Calculated properties

At the HSE06 on r2SCAN geometries level, a Ga atom (bonded to 4 O; 3.26 Å from the defect) at an O vacancy holding two H (charge 0; as two H on metals; the missing O was bonded to 2 In and 1 Zn; nearest metals In at 2.0 Å, In at 2.4 Å, Zn at 3.2 Å, Ga at 3.3 Å and Ga at 3.6 Å) in InGaZnO$_{4}$ with an amorphous structure (remark: such values missed their lab check; a learned potential made the glass) shows a ⁷¹Ga quadrupole coupling C_Q (eQV_zz/h) of 26.2 MHz.

At the DFT-r2SCAN level, a Ga atom (bonded to 5 O; 3.44 Å from the defect) at an O vacancy holding two H (charge 0; as two H on metals; the missing O was bonded to 3 Ga; nearest metals Ga at 1.8 Å, Ga at 1.8 Å, Ga at 2.5 Å, Ga at 3.1 Å and Ga at 3.5 Å) in Ga$_{2}$O$_{3}$ with an amorphous structure (remark: such values missed their lab check; a learned potential made the glass) shows a ⁷¹Ga quadrupole coupling C_Q (eQV_zz/h) of 14.0 MHz and an EFG asymmetry parameter η of 0.54.